First-principles data

isolated Ne⁰–V⁰ atom pair, lowest electronic state obtained, classical binary collision, repulsive part of the potential only, neon on vanadium at rest, incident energy in the lab frame / scalar-relativistic r2SCAN (remark: not checked against measurements) / cross-section for nuclear stopping at an energy of 140 eV 146 eV Å² / cross-section for nuclear stopping at an energy of 419 eV 232 eV Å² / cross-section for nuclear stopping at an energy of 1396 eV 372 eV Å² / cross-section for nuclear stopping at an energy of 4188 eV 483 eV Å²
isolated Cl⁰–Co⁰ atom pair, lowest electronic state obtained, classical binary collision, repulsive part of the potential only, cobalt on chlorine at rest, incident energy in the lab frame / scalar-relativistic r2SCAN (remark: not checked against measurements) / cross-section for nuclear stopping at an energy of 266 eV 364 eV Å² / cross-section for nuclear stopping at an energy of 799 eV 662 eV Å² / cross-section for nuclear stopping at an energy of 2662 eV 1170 eV Å² / cross-section for nuclear stopping at an energy of 7987 eV 1650 eV Å²
an isolated pair of neutral Rb and Ag atoms, lowest electronic state found, classical scattering by the repulsive part of the potential, Rb striking Ag at rest, by laboratory energy / scalar-relativistic r2SCAN (remark: not checked against measurements) / cross-section for nuclear stopping at an energy of 179 eV 424 eV Å² / cross-section for nuclear stopping at an energy of 538 eV 815 eV Å² / cross-section for nuclear stopping at an energy of 1792 eV 1540 eV Å² / cross-section for nuclear stopping at an energy of 5377 eV 2420 eV Å²
an isolated pair of neutral La and Au atoms, lowest electronic state found, classical scattering by the repulsive part of the potential, Au striking La at rest, by laboratory energy / scalar-relativistic r2SCAN (remark: not checked against measurements) / cross-section for nuclear stopping at an energy of 242 eV 664 eV Å² / cross-section for nuclear stopping at an energy of 725 eV 1340 eV Å² / cross-section for nuclear stopping at an energy of 2418 eV 2680 eV Å² / cross-section for nuclear stopping at an energy of 7254 eV 4540 eV Å²